First-principles data

[ωB97M-V//r2SCAN+rVV10] five-coordinate site of GaF3(01-12), ligand transfer F* + GeCl4 → Cl* + GeFCl3, which hands Cl to a top Ga atom (originally bonded to 5 F), simulation cell with a 2.01 nm² cross-section parallel to the surface (remark: r2SCAN+rVV10 missed its lab check on barriers; a more strongly bound state lies off this path; the ligand ends on another atom): overall barrier height with desorption, max(E_j − E_i) for state j after state i = 0.64 eV
[B3LYP-D4/C-PCM] TS1 for aqueous NH3-assisted Ge–Si hydrolysis of the SiGe model cluster GeH2(OH)-SiH3, 3 further explicit waters, etchant at 1 mol/L, direct path with no adduct; at this point: Ge-O forms, Ge-Si breaks and H transfer: germanium–silicon separation along the bond to the leaving group = 3.425 angstrom, magnitude of the imaginary wavenumber = 65 cm⁻¹, forming Ge–O bond distance = 1.842 angstrom, entering group–reaction centre–leaving group angle = 173 °
[ωB97M-V/SMD//B3LYP-D4] In–As bond-breaking reaction of the InAs model cluster In(OH)2(H2O)-AsH2 with AcOH in water, extra explicit waters: 3, etchant: 1 M, path: new group binds to the metal first (remark: this method missed its lab check; includes the metal's uptake of water; the metal may hold too few waters): free energy of the pre-reaction complex with respect to the isolated reactants at 25 °C = -23.0 kJ mol⁻¹, ΔG_TS1 relative to the sum of the isolated reactants (In–O bond making, T = 25 °C) = -11.8 kJ mol⁻¹, G(TS3, In-As breaking) − ΣG(isolated reactants) at 25 °C = 10.1 kJ mol⁻¹
[r2SCAN+rVV10] amorphous HfO2 with an initial OH density of 6.7 × 10¹⁴ cm⁻², after adsorbing 6.7 × 10¹⁴ HCl cm⁻², simulation cell with a 1.20 nm² cross-section parallel to the surface (remark: a rebuilt layer, which a real surface needn't reach; from a provisional projection; one patch of a glass that a learned potential made): average ICOHP of the Cl-Hf bonds for added Cl coordinated to 1 Hf = -2.91 eV, mean BO(Cl–Hf) by ICOBI, added Cl bonded to 1 Hf = 0.46
[PBEsol ΔSCF on r2SCAN+rVV10 geometries] hydroxylated (010) surface of β-Ga2O3 with OH densities of 5.8 nm⁻² (terminal) and 5.8 nm⁻² (bridging), O atom (bonded to H and C; donating an H bond to O) of intact adsorbed HCOOH, at a coverage of 0.73/nm² (remark: not checked against measurements; partly dissociated, with a bond stretched by over 18%; at best metastable, as a reacted form is lower): ΔBE(O 1s) vs. O bonded to H and C in HCOOH(g) = -2.51 eV
[HSE06 ΔSCF on r2SCAN+rVV10 geometries] bare a-Al2O3, surface Al atom (bonded to 3 O, and to N of the adsorbate; 0.2 Å below the adsorbate-free surface's top heavy atom) beside intact adsorbed HNMe2, at a coverage of 0.90/nm² (remark: one small patch, and a learned potential made the glass; its calibration, in a metal, may not carry over): Al 2p3/2 binding energy (referenced to the vacuum level of the adsorbate-free surface, calibrated to one measured line) = 79.11 eV
[ωB97X-D3(BJ)] AlF3 + (CH3)3CNH2 → Al((CH3)3CNH)F2 + HF (protonolysis, gas phase): internuclear separation of the reacting Al–F bond in the first reactant = 1.64 angstrom, Mayer bond order of the first reactant's reacting aluminum–fluorine bond = 1.15, Hirshfeld charge q_Al in reactant 1 = 0.86 e, H–N bond length (reacting bond, second reactant) = 1.02 angstrom, Mayer bond order in reactant 2 of the H–N bond involved in the reaction = 0.99
[HSE06 ΔSCF on r2SCAN+rVV10 geometries] hydroxylated wurtzite ZnO(0001) (5.6 bridging OH/nm²), surface O atom (bonded to H and Zn, and to Al of the adsorbate; 0.7 Å above the adsorbate-free surface's top heavy atom) beside reacted AlEt3 (split into C4H10Al (on O) and C2H5 (on Zn)), at a coverage of 0.92/nm² (remark: its lab check passed, but had no case like this; the slab has an unscreened polarization field; the slab's own field lowers the top's lines by roughly 0.2 eV against the substrate's; other products may be lower): O 1s binding energy (referenced to the vacuum level of the adsorbate-free surface, calibrated to one measured line) = 535.30 eV, O 1s binding energy shift relative to the substrate peak = 2.18 eV